Q: What does DFT (r2SCAN) give for the Co-Ni compound Co4Ni [Immm] (+1.6% biaxial strain in the (100) plane)?
A: The average DOS within approximately ±0.2 eV of the Fermi level is 0.884 states/eV per atom, the spin polarization near E_F is -70.15 % and the maximum atom-resolved spin moment is 1.943 Bohr magnetons.

Q: What does WC give for the Mo-Co-Ti compound MoCo2Ti [I-4m2] (at 10 GPa)?
A: The average DOS within approximately ±0.2 eV of the Fermi level is 1.025 states/eV per atom and the mean carrier speed at the Fermi energy is 2.618 10⁵ m/s.

Task: estimate the DFT-PBEsol result for CoAl (cobalt aluminide) [R-3m].
Answer: average DOS within approximately ±0.2 eV of the Fermi level 0.933 states/eV per atom, mean carrier speed at the Fermi energy 3.366 10⁵ m/s, spin polarization near E_F -24.02 %, maximum atom-resolved spin moment 0.619 Bohr magnetons and total energy with respect to the P213 structure 199.0 meV atom⁻¹

Task: estimate the hybrid DFT (HSE06) result for the Nb-Sn compound NbSn2 [P6_422].
Answer: average DOS within approximately ±0.2 eV of the Fermi level 0.434 states/eV per atom

Task: estimate the DFT-PBEsol result for the W-Au-Pd compound WAu5Pd2 [Fmmm].
Answer: average DOS within approximately ±0.2 eV of the Fermi level 0.696 states/eV per atom

Task: estimate the hybrid DFT (HSE06) result for the nickel molybdenum telluride Ni2MoTe6 [C2/m] (remark: not the ground state; doubtful: the cells may differ in a second way, such as a distortion that only some of them made, so their differences needn't come from the stated change).
Answer: average DOS within approximately ±0.2 eV of the Fermi level 0.291 states/eV per atom and maximum atom-resolved spin moment 2.281 Bohr magnetons

Q: What does HISS give for the Pd-Cu-Ag-In compound Pd3Cu2AgIn2 [R3m]?
A: The average DOS within approximately ±0.2 eV of the Fermi level is 0.282 states/eV per atom.

Task: estimate the rVV10 result for Hf2ReS3Se3 [Cm] (+0.5% biaxial strain in the (001) plane).
Answer: average DOS within approximately ±0.2 eV of the Fermi level 0.241 states/eV per atom, strain energy 0.317 meV atom⁻¹ and mean in-plane stress (negative in compression) 0.475 GPa